First-principles data

Formula & Space group & Case & Method & Remark & Formation energy [eV] \\
\hline
WMoSe$_4$ & R3m & neutral V$_\text{Se}$ (site 3 of 4), relative to the pure elements, supercell of 24 atoms & rVV10 & - & 2.83 \\
Hf2RhAl3 & R-3m & neutral Al-on-Rh antisite, 24-atom cell, from the pure elements & PET-MAD-S 1.6 (machine-learned potential) & - & 1.20 \\
InGa$_7$TeSe$_7$ & P3m1 & neutral V$_\text{Ga}$ (site 2 of 7), relative to the pure elements, supercell of 48 atoms & HSE06+D3(BJ) & doubtful: it includes the strain energy of another functional's geometry & 3.08 \\
SrRhSn & P4/nmm & neutral V$_\text{Rh}$, relative to the pure elements, supercell of 24 atoms & HSE06 hybrid DFT & doubtful: it includes the strain energy of another functional's geometry & 1.32 \\
PtNi2Sn4 & R-3m & neutral Sn interstitial, 28-atom cell, from the pure elements & HSE06 hybrid DFT & doubtful: it includes the strain energy of another functional's geometry & 2.07 \\
double perovskite Sr$_2$InSbO$_6$ & - & neutral V$_\text{In}$, relative to the pure elements, supercell of 40 atoms & r2SCAN+D3(BJ)-ATM & doubtful: it includes the strain energy of another functional's geometry & 9.42 \\
AsP & - & neutral P vacancy in a sheet, 32-atom cell, P-rich & r2SCAN meta-GGA & doubtful: a missing or small moment may come from starting with too little spin, or none & 2.06 \\
MnPt2Al4 & R-3m & neutral Mn-on-Al antisite (11-fold site), 28-atom cell, from the pure elements & r2SCAN meta-GGA & - & 0.53 \\
CsLaCdTe$_3$ & Cmcm & neutral V$_\text{Te}$ (4-fold site), relative to the pure elements, supercell of 36 atoms & DFT (PBEsol) & - & 2.51 \\
Ti$_4$AlGeC$_2$ & P$\bar{6}$m2 & neutral Al$_\text{Ti}$ (site 1 of 2), relative to the pure elements, supercell of 32 atoms & MACE-MPA-0 (machine-learned potential) & - & 1.70 \\
Mg$_4$Rh$_7$As$_6$ & Im$\bar{3}$m & neutral V$_\text{As}$, relative to the pure elements, supercell of 34 atoms & HSE06 hybrid DFT & doubtful: it includes the strain energy of another functional's geometry & 2.26 \\
CaAgRhH6 & F-43m & neutral Ag vacancy, 72-atom cell, from the pure elements & PET-OMat-S (machine-learned potential) & - & -0.06 \\